First-principles data

HSE06 gives Sb_Ga in cubic ordered Ga0.75Al0.25P (P-43m) (atomically ordered alloy) a distance from the Sb atom to its nearest neighbour, P (charge +2) of 2.48 Å, a displacement of the Sb atom from the lattice site (charge +2) of 0.01 Å, a distance from the Sb atom to its nearest neighbour, P (charge 0) of 2.58 Å and a displacement of the Sb atom from the lattice site (charge 0) of 0.18 Å.